Calculated properties

1. orthorhombic Fe₃Ni₅ in Cmmm, no. 65: r²SCAN density of states N(E) averaged over approximately EF ± 0.4 eV 0.634 states/eV per atom, spin polarization near EF -57.55 %, largest local magnetic moment (spin contribution) 3.107 μB